First-principles data

We ran hybrid DFT (HSE06) on Sb2S3 (R-3c) and found that its calculated bandgap energy is 1.53 eV. Measurements on Sb2S3 (orthorhombic, Pnma) find a band gap of 1.72 eV (298 K, direct).